r2SCAN predicts that Y2Ni2Pd (space group Immm) has a (ρλ)_max (worst transport axis) of 16.9 ×10⁻¹⁶ Ω m².

r2SCAN gives Mg4NiRh5 (space group P4/mmm) a (ρλ)_max (worst transport axis) of 17.1 ×10⁻¹⁶ Ω m² and a degree of spin polarization of the current of 18 %.

r2SCAN gives Hf₂Pd₉Bi (space group P4/mmm, No. 123) a (ρλ)_max (worst transport axis) of 63.0 ×10⁻¹⁶ Ω m².

r2SCAN gives MgZrRh₄Zn₂ (space group P4/mmm, No. 123) a (ρλ)_max (worst transport axis) of 13.9 ×10⁻¹⁶ Ω m².

r2SCAN gives CuGaSe2 (space group P3m1) a (ρλ)_max (worst transport axis) of 204 ×10⁻¹⁶ Ω m².

r2SCAN gives ScNbAs (space group Pnma, No. 62) a (ρλ)_max (worst transport axis) of 38.1 ×10⁻¹⁶ Ω m².

r2SCAN+rVV10 gives TiTa₂Se₆ (space group C2/m, No. 12) a (ρλ)_max (worst transport axis) of 176 ×10⁻¹⁶ Ω m².

r2SCAN predicts that V5ZnAl4 (space group P4/mmm) has a (ρλ)_max (worst transport axis) of 19.5 ×10⁻¹⁶ Ω m².

r2SCAN predicts that ZrAgAu₂ (space group Pmmn, No. 59) has a (ρλ)_max (worst transport axis) of 18.5 ×10⁻¹⁶ Ω m².

r2SCAN predicts that CaMg₃Ag₂ (space group P6/mmm, No. 191) has a (ρλ)_max (worst transport axis) of 16.4 ×10⁻¹⁶ Ω m².

r2SCAN gives Au₆Ge₂Sb (space group C2/m, No. 12) a (ρλ)_max (worst transport axis) of 12.5 ×10⁻¹⁶ Ω m².

r2SCAN predicts that Y₂PtSn₂ (space group C2/m, No. 12) has a (ρλ)_max (worst transport axis) of 37.4 ×10⁻¹⁶ Ω m² and a degree of spin polarization of the current of 10 %.

r2SCAN+rVV10 predicts that Tl₂InUS₄ (space group P2/m, No. 10) has a (ρλ)_max (worst transport axis) of 127 ×10⁻¹⁶ Ω m² and a degree of spin polarization of the current of 22 %.

r2SCAN predicts that Zr₂Rh₅Si (space group Pbam, No. 55) has a (ρλ)_max (worst transport axis) of 37.0 ×10⁻¹⁶ Ω m².

r2SCAN predicts that YSc₃Au₂ (space group Pmc2₁, No. 26) has a (ρλ)_max (worst transport axis) of 47.4 ×10⁻¹⁶ Ω m².

r2SCAN gives Ni₃Pt₄Al (space group I4/mmm, No. 139) a (ρλ)_max (worst transport axis) of 14.8 ×10⁻¹⁶ Ω m² and a degree of spin polarization of the current of 33 %.

r2SCAN predicts that Cr₅Pt₃ (space group Cmmm, No. 65) has a (ρλ)_max (worst transport axis) of 14.5 ×10⁻¹⁶ Ω m² and a degree of spin polarization of the current of 8 %.

r2SCAN gives RhPtGa4 (space group P4/mmm) a (ρλ)_max (worst transport axis) of 8.70 ×10⁻¹⁶ Ω m².

r2SCAN gives Sc₇BiP₅ (space group Cmcm, No. 63) a (ρλ)_max (worst transport axis) of 130 ×10⁻¹⁶ Ω m².

r2SCAN gives MnScCr₂Se₆ (space group R3, No. 146) a (ρλ)_max (worst transport axis) of 87.6 ×10⁻¹⁶ Ω m² and a degree of spin polarization of the current of 100 %.

r2SCAN gives RhPd₃Sb₂ (space group C2/m, No. 12) a (ρλ)_max (worst transport axis) of 20.3 ×10⁻¹⁶ Ω m².

r2SCAN gives Zr₅ZnAs₃ (space group P6₃/mcm, No. 193) a (ρλ)_max (worst transport axis) of 28.5 ×10⁻¹⁶ Ω m².

r2SCAN predicts that SrPd₃Au₉ (space group C2/m, No. 12) has a (ρλ)_max (worst transport axis) of 19.7 ×10⁻¹⁶ Ω m².

r2SCAN gives Pd₈ZnIn₂ (space group C2/m, No. 12) a (ρλ)_max (worst transport axis) of 16.6 ×10⁻¹⁶ Ω m².

r2SCAN predicts that Sc₂RuGe (space group P4/mmm, No. 123) has a (ρλ)_max (worst transport axis) of 22.3 ×10⁻¹⁶ Ω m².

r2SCAN predicts that LaCo₂Cu (space group Pmmn, No. 59) has a (ρλ)_max (worst transport axis) of 65.5 ×10⁻¹⁶ Ω m².

r2SCAN predicts that Nb₃W₂Mo (space group Imma, No. 74) has a (ρλ)_max (worst transport axis) of 8.64 ×10⁻¹⁶ Ω m².

r2SCAN predicts that Li3La3InSi2 (space group P-62m) has a (ρλ)_max (worst transport axis) of 82.6 ×10⁻¹⁶ Ω m².

r2SCAN predicts that Mo₁₃Mn₃ (space group Amm2, No. 38) has a (ρλ)_max (worst transport axis) of 17.9 ×10⁻¹⁶ Ω m² and a degree of spin polarization of the current of 2 %.

r2SCAN gives Rh5Zn2GeB2 (space group P4/mbm) a (ρλ)_max (worst transport axis) of 36.1 ×10⁻¹⁶ Ω m².

r2SCAN predicts that FeNi₂Zn (space group Cmmm, No. 65) has a (ρλ)_max (worst transport axis) of 11.7 ×10⁻¹⁶ Ω m² and a degree of spin polarization of the current of 74 %.

r2SCAN predicts that Mg₂Pt₉Cu (space group P4/mmm, No. 123) has a (ρλ)_max (worst transport axis) of 9.01 ×10⁻¹⁶ Ω m².